First-principles data

V_O + NH complex near the a-Al2O3/a-InGaZnO4 interface, z = 0.7 Å into amorphous InGaZnO4, with z = 0 at interface 2
functional: HSE
remark: one site in one model; the passivant doesn't stay bonded at the defect
net spin magnetic moment in charge state +2: 0.00 μ_B

Si4O5N2/Si(001) interface with a nearby nitrogen vacancy, interface 2, depth 3.0 Å into a-Si4O5N2, 3 silicon neighbors
functional: HSE
remark: one site in one model
net spin magnetic moment in charge state 0: 1 μ_B
R_min(Si-Si) across the vacancy (charge 0): 2.34 Å
maximum Hirshfeld spin moment on a single atom (Si), charge state 0: 0.70 μ_B